First-principles data

According to LDA on r2SCAN+rVV10 geometries, a free-standing (101) film of 8 cation layers cut from polar orthorhombic (Pca21) Hf0.5Zr0.5O2 (polar axis c, Hf and Zr in alternate planes, with 2 × (O replaced by 2 F) on each face per 37 Å² cell) (remark: not checked against measurements; it may have no barrier to the lower form; only metastable) has a vacuum level on the side the polarization points toward minus that on the opposite side of -0.94 eV. According to r2SCAN+rVV10 on rev-vdW-DF2 geometries, an ordered monolayer of the amine C12H27N (R-NH2 → RNH2*, R = dodecyl) on bare Au(111) substrate (remark: not checked against measurements; without the herringbone reconstruction; a small difference, which magnifies errors) has a grafting energy per additional molecule between grafting densities of 3.92 and 4.58 nm⁻² (negative = favourable) of -0.9 eV. At the PBE0-D3(BJ)/SMD//B3LYP-D4 with no outer waters and a literature proton hydration energy level, Ba(C<sub>6</sub>H<sub>4</sub>O<sub>2</sub>)(H<sub>2</sub>O)<sub>6</sub>(aq) + H<sub>2</sub>O = Ba(C<sub>6</sub>H<sub>4</sub>O<sub>2</sub>)(OH)(H<sub>2</sub>O)<sub>6</sub>⁻ + H⁺ (ligand, in any protonation state: catecholate) (remark: the same calculation in ωB97M-V/SMD missed its lab check; the method's mean absolute error on like measurements is 4.1 log units) shows a pKa value at 25 °C of 18.3. At the HSE06 level, the niobium–scandium complex (NbZr–ScZr) in monoclinic ZrO<sub>2</sub> (P2<sub>1</sub>/c, No. 14) (charge +1, spin 1/2, about C1 symmetry, nucleus: Nb with 7 O at 1.87 to 2.32 Å, part of the defect, 4.27 Å from the atom with the most spin) (remark: transition-metal guests' couplings missed their lab check; a lower, rearranged state exists) shows a principal component of A(⁹³Nb) with the smallest absolute value of 0.13 MHz, an intermediate-magnitude principal value of the ⁹³Nb hyperfine tensor of -0.18 MHz, a largest-magnitude ⁹³Nb A-tensor eigenvalue of 0.35 MHz and a core-polarisation contribution to A<sub>iso</sub>(⁹³Nb) of 0.03 MHz.